Simulation summary

| Crystal | Symmetry | Case | Method | Result |
|---|---|---|---|---|
| Ca₂LaIn₉ | P4/mmm | - | HSE06 | density of states within about 0.4 eV of the Fermi level 0.423 states/eV per atom |
| CoPt₂Ni₉ | P-3m1 | (0001) biaxial strain, ε = -1% | HSE06 | density of states within about 0.4 eV of the Fermi level 0.297 states/eV per atom; spin polarisation near the Fermi level -37.37 %; largest spin moment on one atom 2.083 μB |
| AgGa₆Sn | Cmmm | ordered P4/mmm structure | BEEF-vdW | density of states within about 0.4 eV of the Fermi level 0.377 states/eV per atom |
| Au₈Ba₂Bi₃P | Pm | - | PBEsol | density of states within about 0.4 eV of the Fermi level 0.311 states/eV per atom |
| Ag₂Fe₂TiSe₆ | P-31m | - | PBEsol | density of states within about 0.4 eV of the Fermi level 0.599 states/eV per atom; spin polarisation near the Fermi level -47.23 %; largest spin moment on one atom 0.781 μB |
| Ag₃InSb₂ | Cmcm | - | MS-B86bl | density of states within about 0.4 eV of the Fermi level 0.389 states/eV per atom |
| Re₂Sn₂S₇Se | P3m1 | - | r2SCAN | density of states within about 0.4 eV of the Fermi level 0.276 states/eV per atom; spin polarisation near the Fermi level -4.39 %; largest spin moment on one atom 2.050 μB |
| C20H10N4Se2 | P-1 | - | r²SCAN+D3(BJ) | density of states within about 0.4 eV of the Fermi level 0.063 states/eV per atom |